According to r²SCAN+D3(BJ), Ba<sub>3</sub>GeS<sub>2</sub>O<sub>3</sub> [R3m] (remark: doubtful: it includes the strain energy of another functional's geometry) has an enthalpy of formation of -2.34 eV per atom.

In the lab, LuH2 (Fm-3m) shows a formation enthalpy of -49.5 kcal/mol (from dissociation pressures). According to MACE-MPA-0 (machine-learned potential), cubic lutetium dihydride has an enthalpy of formation of -0.76 eV per atom.

At the DFT-r2SCAN level, NaAgPbSnCl<sub>6</sub> [R3] shows an enthalpy of formation of -1.29 eV per atom.

At the DFT-PBEsol level, BaAg<sub>2</sub>Sn<sub>3</sub> [P6/mmm] shows an enthalpy of formation of -0.33 eV per atom.

According to optB86b-vdW, BaAg2Ge2 [I4/mmm] has an enthalpy of formation of -0.39 eV per atom.

At the DFT (LDA) level, TiIrCoAl [F-43m] shows an enthalpy of formation of -0.84 eV per atom.

At the rSCAN level, MgBeAsH [P3m1] shows an enthalpy of formation of -0.33 eV per atom.

At the rVV10 level, Ba3Ga3Ge2SbO14 [P321] (remark: doubtful: it includes the strain energy of another functional's geometry) shows an enthalpy of formation of -2.26 eV per atom.